HSE06+D3(BJ) predicts that orthorhombic BrIN2Zr2 (#25) has a calculated band gap of 2.36 eV.